Relaxed structures from a DFT study of the aqueous equilibrium [Mn(C3H4N2)(H2O)5]²⁺ + C3H4N2 ⇌ [Mn(C3H4N2)2(H2O)4]²⁺ + H2O; ligand, in any protonation state: pyrazole

They can include metastable forms and fragments. Learned potentials proposed many of the starting structures.

A dissolved species (6 C, 16 H, 1 Mn, 4 N and 4 O atoms, charge +2, sextet), relaxed in B3LYP-D4 in a continuum of water:
31
pbc="F F F"
Mn -0.341 -0.942 0.177
C -2.13 2.924 0.858
C -2.628 2.79 -0.434
C -2.206 1.513 -0.85
N -1.504 0.913 0.12
N -1.469 1.784 1.144
H -2.197 3.732 1.584
H -3.214 3.514 -0.994
H -2.373 1.003 -1.797
C 3.654 0.144 -1.102
C 3.104 1.406 -1.297
C 1.752 1.27 -0.928
N 1.499 0.014 -0.536
N 2.663 -0.65 -0.649
H 4.661 -0.241 -1.248
H 3.61 2.299 -1.657
H 0.955 2.011 -0.927
O -2.08 -2.13 0.918
O 0.936 -2.792 0.422
O 0.144 -0.381 2.32
O -0.905 -1.593 -1.875
H -1.439 -2.398 -1.973
H -2.782 -1.636 1.371
H 0.695 -3.575 -0.099
H -0.204 -0.942 3.031
H 2.696 -1.637 -0.395
H -0.189 -1.674 -2.525
H -1.901 -2.901 1.481
H -0.973 1.526 1.997
H 1.087 -3.117 1.324
H 1.078 -0.233 2.538

A dissolved species (6 C, 18 H, 1 Mn, 4 N and 5 O atoms, charge +2, sextet), relaxed in B3LYP-D4 in a continuum of water:
34
pbc="F F F"
Mn 0.103 0.046 0.061
C 1.06 -2.026 -3.597
C 2.102 -2.581 -2.86
C 1.988 -1.997 -1.584
N 0.952 -1.149 -1.549
N 0.404 -1.182 -2.776
H 0.744 -2.167 -4.628
H 2.838 -3.304 -3.199
H 2.599 -2.148 -0.696
C -2.628 1.766 2.918
C -1.59 2.654 3.185
C -0.544 2.249 2.335
N -0.919 1.191 1.604
N -2.183 0.916 1.972
H -3.633 1.679 3.325
H -1.592 3.477 3.895
H 0.454 2.667 2.217
O -1.901 -1.26 0.136
O 2.17 0.355 1.042
O 0.376 -1.811 1.545
O -1.333 0.813 -1.69
O 0.912 2.113 -0.822
H -0.408 -0.591 -2.965
H -2.662 0.13 1.528
H -2.307 -1.53 -0.702
H -1.624 -2.081 0.575
H 2.623 -0.455 1.325
H 2.819 0.84 0.509
H 0.592 -1.552 2.454
H 1.086 -2.419 1.284
H -1.068 1.738 -1.821
H -2.286 0.833 -1.512
H 1.15 2.764 -0.142
H 1.708 2.022 -1.369

A dissolved species (6 C, 14 H, 1 Mn, 4 N and 3 O atoms, charge +2, sextet), relaxed in B3LYP-D4 in a continuum of water:
28
pbc="F F F"
Mn -0.201 -0.504 -0.713
C -0.65 2.653 -0.909
C 0.09 3.845 -0.998
C 1.42 3.437 -1.029
N 1.422 2.092 -0.962
N 0.173 1.594 -0.889
H -1.727 2.507 -0.858
H -0.289 4.863 -1.035
H 2.351 3.996 -1.094
C -0.355 -2.64 3.022
C -0.226 -1.359 3.548
C -0.17 -0.514 2.427
N -0.259 -1.231 1.296
N -0.369 -2.516 1.68
H -0.436 -3.617 3.496
H -0.18 -1.079 4.597
H -0.072 0.569 2.377
O 2.019 -0.768 -0.894
O -2.384 -0.211 -0.871
O -0.363 -1.996 -2.26
H 2.214 1.449 -0.96
H -0.452 -3.257 0.986
H 2.466 -1.231 -0.167
H 2.378 -1.154 -1.71
H -2.732 0.254 -1.649
H -2.945 -0.996 -0.763
H -1.133 -1.989 -2.851
H 0.406 -2.197 -2.818

A dissolved species (6 C, 16 H, 1 Mn, 4 N and 4 O atoms, charge +2, sextet), relaxed in B3LYP-D4 in a continuum of water:
31
pbc="F F F"
Mn 0.431 0.188 -0.902
C 1.393 1.552 3.076
C 0.516 2.597 2.802
C 0.113 2.386 1.47
N 0.703 1.293 0.97
N 1.472 0.803 1.958
H 1.958 1.292 3.969
H 0.213 3.397 3.472
H -0.572 2.965 0.854
C -2.704 -2.694 -0.105
C -2.759 -2.087 1.145
C -1.781 -1.076 1.096
N -1.175 -1.069 -0.098
N -1.748 -2.055 -0.809
H -3.265 -3.52 -0.538
H -3.414 -2.342 1.975
H -1.488 -0.357 1.859
O 0.238 -1.081 -2.767
O 1.993 -1.246 -0.111
O 2.058 1.325 -1.927
O -1.004 1.652 -1.769
H 2.016 -0.044 1.791
H -1.43 -2.228 -1.763
H 0.986 -1.657 -2.992
H 0.005 -0.625 -3.592
H 1.718 -2.164 0.04
H 2.847 -1.301 -0.57
H 2.749 1.701 -1.357
H 2.533 0.884 -2.65
H -1.889 1.327 -2
H -0.713 2.181 -2.529

A dissolved species with 12 outer waters (6 C, 40 H, 1 Mn, 4 N and 16 O atoms, charge +2, sextet), relaxed in B3LYP-D4 in a continuum of water:
67
pbc="F F F"
Mn 0.24 0.247 -0.788
C -1.668 4.156 -0.242
C -2.415 3.779 -1.353
C -1.887 2.528 -1.729
N -0.895 2.168 -0.907
N -0.778 3.169 -0.018
H -1.704 5.038 0.395
H -3.222 4.332 -1.825
H -2.178 1.874 -2.548
C 4.264 1.454 -2.101
C 3.82 2.707 -1.691
C 2.478 2.502 -1.324
N 2.13 1.218 -1.493
N 3.229 0.602 -1.965
H 5.226 1.112 -2.478
H 4.385 3.635 -1.667
H 1.756 3.221 -0.945
O -1.693 -0.586 0.076
O 1.175 -1.789 -0.596
O 0.81 0.725 1.335
O -0.425 -0.285 -2.824
H -1.13 -0.967 -2.812
H -2.262 0.1 0.509
H 0.544 -2.55 -0.617
H 0.683 -0.08 1.903
H 3.214 -0.403 -2.199
H 0.241 -0.573 -3.499
H -1.629 -1.332 0.719
H -0.096 3.105 0.734
H 1.752 -1.905 0.2
H 1.777 0.916 1.408
O -1.097 1.918 3.073
H -0.354 1.627 2.503
H -1.89 1.739 2.519
O -1.429 -2.838 1.638
H -1.192 -3.386 0.852
H -2.206 -3.253 2.04
O -3.194 1.287 1.351
H -4.01 0.919 1.772
H -3.493 2.017 0.785
O -0.683 -3.781 -0.794
H -1.355 -3.36 -1.382
H -0.482 -4.651 -1.171
O -0.647 0.008 4.978
H -1.477 -0.359 5.317
H -0.914 0.726 4.348
O -2.385 -2.085 -2.09
H -2.384 -1.5 -1.294
H -3.31 -2.188 -2.359
O 1.459 -1.025 -4.635
H 1.128 -1.651 -5.297
H 2.046 -1.553 -4.045
O 2.918 -2.152 -2.633
H 3.554 -2.871 -2.509
H 2.284 -2.191 -1.874
O 0.519 -1.441 2.965
H -0.189 -1.998 2.566
H 0.121 -1.019 3.765
O -5.415 0.246 2.552
H -5.263 0.066 3.494
H -5.683 -0.611 2.183
O 3.54 0.787 1.629
H 4.054 1.064 0.854
H 3.497 -0.194 1.577
O 2.801 -1.895 1.592
H 2.084 -1.83 2.268
H 3.308 -2.693 1.806

A dissolved species with 12 outer waters (6 C, 42 H, 1 Mn, 4 N and 17 O atoms, charge +2, sextet), relaxed in B3LYP-D4 in a continuum of water:
70
pbc="F F F"
Mn 0.767 0.101 0.487
C 2.607 -1.097 -3.337
C 3.402 -1.89 -2.518
C 2.933 -1.635 -1.214
N 1.927 -0.753 -1.237
N 1.749 -0.437 -2.532
H 2.588 -0.954 -4.416
H 4.206 -2.555 -2.82
H 3.277 -2.045 -0.268
C -2.026 1.439 3.589
C -0.884 1.404 4.384
C 0.155 1.07 3.495
N -0.321 0.907 2.254
N -1.645 1.136 2.332
H -3.066 1.657 3.822
H -0.814 1.601 5.451
H 1.216 0.932 3.694
O -1.13 -0.668 -0.355
O 2.659 0.965 1.309
O 1.071 -1.883 1.535
O -0.869 1.281 -2.934
O 0.557 1.976 -0.708
H 1.004 0.202 -2.812
H -2.244 1.08 1.492
H -1.854 0.004 -0.385
H -1.501 -1.379 0.231
H 3.247 0.237 1.615
H 3.101 1.434 0.566
H 0.471 -1.97 2.312
H 0.823 -2.629 0.936
H -0.368 1.546 -2.123
H -1.278 0.433 -2.703
H -0.009 2.705 -0.341
H 1.465 2.33 -0.867
O -0.81 -2.151 3.558
H -0.969 -1.357 4.095
H -0.732 -2.878 4.196
O -3.282 0.933 0.013
H -3.847 0.145 -0.173
H -3.381 1.58 -0.718
O -4.393 -1.57 -0.298
H -4.156 -1.845 -1.216
H -3.713 -1.998 0.26
O 3.718 -1.402 2.233
H 3.824 -1.442 3.196
H 2.801 -1.719 2.06
O -3.606 -2.377 -2.851
H -2.625 -2.437 -2.777
H -3.764 -1.695 -3.522
O 0.072 -3.837 -0.12
H 0.428 -4.729 -0.249
H -0.155 -3.496 -1.017
O 3.242 2.435 -0.945
H 3.616 1.987 -1.719
H 3.702 3.309 -0.888
O -2.917 2.866 -1.915
H -2.262 2.376 -2.467
H -3.479 3.364 -2.527
O -0.87 -2.491 -2.353
H -0.263 -2.258 -3.071
H -0.899 -1.703 -1.756
O -2.154 -2.686 1.156
H -1.502 -3.316 0.781
H -1.818 -2.495 2.059
O -1.218 3.846 0.06
H -1.907 3.597 -0.6
H -1.618 3.666 0.924
O 4.497 4.858 -0.77
H 3.94 5.546 -0.372
H 5.282 4.823 -0.2
